{"formula": "amorphous InGaZnO4 with 6.9 OH/nm²", "case": "band of the O-H stretch of hydrogen-bonded OH bonded to two Zn (one mode per cell) at the reacting site after the step O-H* + Si(OEt)4 → O-Si(OEt)3* + EtOH, lateral cell size 1.2 nm²", "xc": "PBEsol", "remark": "such values missed their lab check in r2SCAN+rVV10; one small patch, and a learned potential made the glass; the product may have lower forms", "harmonic vibrational wavenumber ν̃ [cm⁻¹]": 3354}
{"formula": "amorphous oxide of In and Ga in the atomic ratio 3:1", "case": "O atom (neighbours Ga at 1.91 Å (which has 4 O), Ga at 2.06 Å (5 O), In at 2.24 Å (6 O), In at 2.30 Å (5 O); 2.44 Å from the defect) at an O vacancy (charge 0; the missing O was bonded to 2 In and 1 Ga; nearest metals In at 1.9 Å, In at 2.1 Å, Ga at 2.1 Å, In at 3.4 Å and In at 3.5 Å)", "xc": "r2SCAN with half a core hole", "remark": "such values missed their lab check; a learned potential made the glass; it may ionize in a larger cell", "O K-edge onset energy relative to that of the same atom in the defect-free cell [eV]": -0.64, "defect-induced shift of the same atom's O K-edge absorption centroid [eV]": -0.32}